amorphous HfO2 with 6.7 OH per nm², reaction O-H* + MoO2Cl2 → O-MoO2Cl* + HCl at a full inhibitor layer of bis(dimethylamino)dimethylsilane (bound by SiMe2(NMe2)2 + H* → SiC4H12N* + C2H7N; 1.7 per nm²), less one molecule per cell,, 1.19 nm² cell by rev-vdW-DF2//r2SCAN+rVV10 (remark: not checked against measurements; a lower path may exist; from a constrained structure, not a true saddle; includes a rearrangement of the surface; one patch of a glass that a learned potential made; the top may be a constrained point on the way into the layer) => transition-state energy (relative to the separated reactants) -0.54 eV, shift of the transition-state energy by the inhibitor (inhibited less uninhibited surface, each at its best site) 0.26 eV
clean (100)-oriented TiN surface, reaction Mo(CO)6 → Mo(CO)5* + CO* at a full inhibitor layer of 2,2,6,6-tetramethyl-3,5-heptanedione (enol) (bound by Hthd → C11H19O2* + ½ H2; 1.7 per nm²), 1.78 nm² slab cell, gas phase at 10 Pa by transition-state theory on optB88-vdW//r2SCAN+rVV10 (remark: not checked against measurements; an unconfirmed saddle; its electronic state is in doubt; with estimated vibrations) => Arrhenius activation energy of the reaction from the adsorbed state (250 °C) 0.77 eV, log10 of the rate constant of the reaction from the adsorbed state in s⁻¹ (250 °C) 3.1, log10 of the forward rate per site in s⁻¹, ignoring the reverse reaction (250 °C) -4.0
clean W(110), reaction Ta(NtBu)(NMe2)3 → Ta(NtBu)(NMe2)2* + NMe2* (Ta(NtBu)(NMe2)3 = (tert-butylimido)tris(dimethylamido)tantalum) at a full inhibitor layer of butanethiol (bound by BuSH → C4H9S* + ½ H2; 6.1 per nm²), 1.48 nm² periodic slab model by r2SCAN+rVV10 (remark: not checked against measurements; from a constrained structure, not a true saddle) => transition-state energy (relative to the separated reactants) 8.42 eV, activation barrier (from the adsorbed state) 9.01 eV, shift of the transition-state energy by the inhibitor (inhibited less uninhibited surface, each at its best site) 12.74 eV